| Compound | Space group | Case | Method | Result |
|---|---|---|---|---|
| Ca4Hf3TiO11 | Pm | in the Sr4Hf3TiO11 lattice | HSEsol | calculated lowest direct bandgap 1.175 eV |
| FeCoNi4 | P2_1/m | - | EAM (force field) | bulk modulus K 167 GPa |
| CoNiFeCu | Pmm2 | -1.5% biaxial strain parallel to (001) | DFT (PBEsol) | d_max from Cu to its first coordination shell 2.530 angstrom; ε_⊥ (normal to the (001) plane) 1.402 % |
| La2Ti2SiO9 | C2/m | - | DFT (PBEsol) | heat of formation -3.3 eV per atom |
| BaCa2Cu2Ga2 | R-3m | - | PET-OMat-S (machine-learned potential) | bulk modulus K 33 GPa |
| Zr2Cu2GeSiSb2 | P-4m2 | - | HSE06 hybrid DFT | calculated electronic band gap 0.0 eV |
| RhLi7 | Fm-3m | - | DFT (PBEsol) | bulk modulus K 29 GPa |
| Y4CGa2 | I4/mmm | in the Y4CSn2 lattice | r2SCAN meta-GGA | calculated electronic band gap 0.0 eV |